Calculated properties

We ran r2SCAN+rVV10 on antipolar orthorhombic (Pbca) HfO2 with Co on 3.12% of the cation sites and compensating vacancies on 1.56% of the O sites (stress-free, one quasi-random Hf31CoO63 cell) and found that its effective coordination number of Co is 5.9, its mean bond length of Co is 2.137 Å, its effective coordination number of Hf is 6.8, its mean bond length of Hf is 2.130 Å, its effective coordination number of O is 3.5 and its mean bond length of O is 2.128 Å.
When vacancy-compensated Co-doped Hf0.5Zr0.5O2 in the antipolar Pbca structure, 9.38% Co on cation sites, 4.69% V_O on O sites (stress-free, Zr15Hf14Co3O61 SQS supercell, one configuration) is calculated with r2SCAN+rVV10, the effective coordination number of Co is 5.6, the mean bond length of Co is 2.124 Å, the effective coordination number of Hf is 6.5, the mean bond length of Hf is 2.119 Å, the effective coordination number of Zr is 6.6 and the mean bond length of Zr is 2.138 Å.